Computed values

cubic C1 Ta1 (Fm-3m), titanium hopping between interstitial positions by r2SCAN meta-GGA (remark: not checked against measurements) -> 3D migration barrier 0.71 eV, solution energy at the highest saddle point, relative to bulk Ti 9.61 eV
cubic Al1 Ir1 (Pm-3m), vacant iridium site (Vac_{Ir}) by DFT (PBEsol) (remark: the same calculation in r2SCAN missed its lab check on diffusion in compounds) -> E_mig 4.54 eV
cubic N1 Zr1 (Fm-3m), vacancy-mediated migration of cobalt, Zr-site substitutional–vacancy pair, vacancy also on the Zr site by RPBE on r2SCAN geometries (remark: not checked against measurements; activation energies built on it missed their lab check) -> 3D migration barrier 2.51 eV, highest saddle-point energy for solute jumps, relative to the most stable solute–vacancy pair 0.42 eV
orthorhombic Hf1 Si2 (Cmcm), native silicon interstitial (Si_{i}) by r2SCAN meta-GGA (remark: this method missed its lab check on diffusion in compounds) -> migration barrier along the a axis 0.80 eV, activation energy for diffusion along a (formation + migration), stoichiometric crystal at 300 °C 4.34 eV, b-axis migration barrier 1.37 eV, E_f + Em for diffusion along [010], stoichiometric crystal at 300 °C 4.92 eV, activation energy for migration along [001] 0.84 eV, Q∥c (formation plus migration), stoichiometric crystal at 300 °C 4.38 eV
adatom of aluminum on the Al–Ru-terminated (103) facet of Ru2Al3 in the Os2Al3 structure, without reconstruction, thermodynamically most stable termination by RPBE (remark: the same calculation in r2SCAN missed its lab check on pure metals' adatoms; uses lower magnetic states in which it wasn't relaxed) -> hopping barrier along [010] 0.71 eV, activation energy for diffusion along [010] (formation + migration), stoichiometric crystal at 300 °C 1.06 eV, hopping barrier across [010] 1.72 eV, effective diffusion barrier across [010], formation energy plus migration barrier, stoichiometric crystal at 300 °C 2.08 eV
hafnon (HfSiO4), sodium hopping between interstitial positions, path: the lowest for long-range travel along one line, charge +1 by r2SCAN meta-GGA (remark: not checked against measurements) -> E_mig 0.17 eV, ΔVm (> 0 if the migration barrier rises under compression) 0.5 Å^3, strain derivative of the migration barrier for biaxial strain in the (001) plane (tensile positive) -26 meV/%, dE_m/dε (uniaxial stress ∥ [100], tensile ε > 0) -12 meV/%
Al vacancy defect on the CsCl-type NiAl(110) surface terminated by both Al and Ni atoms, unreconstructed surface by DFT (PBEsol) (remark: the same calculation in r2SCAN missed its lab check on pure metals' adatoms) -> hopping barrier along [001] 1.11 eV, activation energy for diffusion along [001] (formation + migration), stoichiometric crystal at 300 °C 2.82 eV, hopping barrier across [001] 1.78 eV, effective diffusion barrier across [001], formation energy plus migration barrier, stoichiometric crystal at 300 °C 3.48 eV
Rh self-interstitial diffusion along the Σ3 (111)[1-10] symmetric tilt GB in CsCl-type RhAl by DFT (PBEsol) (remark: not checked against measurements; the defect's lowest form includes an antisite, and might come apart) -> migration barrier Em, [1-10] direction 0.97 eV, migration barrier Em, [11-2] direction 0.97 eV, lowest activation energy for migration along the boundary minus that in the bulk 0.44 eV, migration barrier in the easiest direction minus the bulk's, plus the segregation energy -5.08 eV
cubic Ta (Im-3m), cobalt hopping between interstitial positions by optB86b-vdW on r2SCAN geometries (remark: not checked against measurements; activation energies built on it missed their lab check) -> 3D migration barrier 0.04 eV
diffusion of the interstitial H along the Σ5 (310)[001] symmetric tilt grain boundary in diamond-cubic Si, charge -1 by DD-PBE0 (remark: not checked against measurements; no finite-size charge correction) -> migration barrier Em, [001] direction 0.49 eV, migration barrier Em, [1-30] direction 0.90 eV, lowest activation energy for migration along the boundary minus that in the bulk 0.07 eV
the Ca adatom on Ca-terminated C15 Al2Ca(100), ideal cut, lowest-energy termination by RPBE (remark: the same calculation in r2SCAN missed its lab check on pure metals' adatoms; this ideal face wouldn't be stable in equilibrium) -> E_mig along the slower of two orthogonal surface directions 0.57 eV, activation energy of diffusion, formation plus migration (along the slower of two perpendicular surface axes, stoichiometric crystal at 300 °C) 1.15 eV, Em (faster of two perpendicular surface axes) 0.51 eV, activation energy of diffusion, formation plus migration (along the faster of two perpendicular surface axes, stoichiometric crystal at 300 °C) 1.09 eV
hexagonal Si2 Ta1 (P6222), titanium hopping between interstitial positions by r2SCAN meta-GGA (remark: not checked against measurements) -> activation energy for migration in the [001] direction 0.61 eV, 3D migration barrier 0.73 eV, solution energy at the highest saddle point, relative to bulk Ti 5.17 eV